When Ge4STe3 (#160) is calculated with TPSSh, the theoretical minimum vertical band gap is 0.667 eV. When sulvanite-type copper tantalum sulfide (#215) is calculated with optB88-vdW, the average electron effective mass is 1.24 mₑ. We ran HLE17 on Ba2La2O5 (#14) and found that its median of the energy distribution of optical transitions is 8.389 eV. We ran DFT-LDA on BaCoP2V (#119) (remark: doubtful: it includes the strain energy of another functional's geometry) and found that its formation enthalpy is -0.92 eV/atom.